Computed values

HISS predicts that Pb₂Sn₂Se₂TeS (Pmm2) (remark: doubtful: the cell and its end members may not have kept one structure) has an energy of mixing from PbSnSeTe and PbSnSeS in the Pmm2 structure of 19.07 meV/atom.